Mo(110), with half a layer of O in threefold hollows (2×1), surface Mo atom (bonded to O and 10 Mo, and to N of the adsorbate; 1.2 Å below the adsorbate-free surface's top heavy atom) beside adsorbed atomic N, coverage 0.89 per nm² / RPBE ΔSCF on r2SCAN+rVV10 geometries / binding energy Eb of the molybdenum 3d5/2 level with respect to the Fermi energy after calibration to one experimental line: 228.11 eV / binding energy offset of the molybdenum 3d5/2 photoemission peak from the substrate's own peak: 0.21 eV